Compound & Space group & Case & Functional & Remark & Surface formation energy [J/m^2] \\
\hline
HfMoN2 & #62 & (010) surface, 7.5 Å thick film & rev-vdW-DF2 & doubtful: it includes the strain energy of another functional's geometry & 2.66 \\
CoTi2S4 & #12 & (100) surface, 5.5 Å thick film & DFT-PBEsol & - & 2.62 \\
Pd3Se & #82 & (100) surface, 12.6 Å thick film & DFT-r2SCAN & doubtful: the cells may differ in a second way, such as a distortion that only some of them made, so their differences needn't come from the stated change & 0.79 \\
marcasite-type NiSe2 & Pnnm & (001) surface, 7.3 Å film & DFT-HSE06 & doubtful: it includes the strain energy of another functional's geometry & 0.33 \\